Calculated properties

With r²SCAN, we obtain for silicon diffusion along the CSL heterointerface of Mo(110) and Ti-terminated TiN(111) (14:13 heterointerface supercell, azimuthal angle 0.8°, misfit strain of 0.2% and -2.7% accommodated in TiN) (remark: this method missed its lab check; an idealized interface) a substitutional silicon energy relative to the most stable silicon state there of 0.00 eV, an energy of substitutional Si paired with an Mo-site vacancy, relative to the lowest-energy Si state there of 2.60 eV and a relative stability of the Si interstitial/interstitialcy (energy above the lowest-energy Si state there) of 2.61 eV.
Calculations on Si diffusion along the Σ13 (31-40)[0001] symmetric tilt grain boundary in hcp Ru with r²SCAN (remark: this method missed its lab check) yield a substitutional silicon energy relative to the most stable silicon state there of 0.00 eV, an energy of substitutional Si paired with an Ru-site vacancy, relative to the lowest-energy Si state there of 1.13 eV and a relative stability of the Si interstitial/interstitialcy (energy above the lowest-energy Si state there) of 1.32 eV.
With RPBE, we obtain for Si GB diffusion in fcc Rh (along the Σ7 (321)[-111] symmetric tilt GB) (remark: the same calculation in r2SCAN missed its lab check) a substitutional silicon energy relative to the most stable silicon state there of 0.00 eV, an energy of substitutional Si paired with an Rh-site vacancy, relative to the lowest-energy Si state there of 0.73 eV and a relative stability of the Si interstitial/interstitialcy (energy above the lowest-energy Si state there) of 0.24 eV.
With GGA-PBEsol, we obtain for silicon grain boundary diffusion in fcc iridium at the Σ9 (221)[1-10] symmetric tilt GB (remark: the same calculation in r2SCAN missed its lab check) a substitutional silicon energy relative to the most stable silicon state there of 0.01 eV, an energy of substitutional Si paired with an Ir-site vacancy, relative to the lowest-energy Si state there of 1.32 eV and a relative stability of the Si interstitial/interstitialcy (energy above the lowest-energy Si state there) of 0.00 eV.
With r²SCAN, we obtain for silicon diffusion along the coincidence-site-lattice interface between rhodium (111) and titanium-terminated TiN(111) (16:13 heterointerface supercell, azimuthal angle 13.9°, misfit strain of -0.4% and -0.4% accommodated in TiN) (remark: this method missed its lab check; an idealized interface) a substitutional silicon energy relative to the most stable silicon state there of 0.00 eV and an energy of substitutional Si paired with an Rh-site vacancy, relative to the lowest-energy Si state there of 1.27 eV.